First-principles data

HSE06 gives Tl3ZnCl5 in Fm-3m a calculated energy gap of 4.44 eV.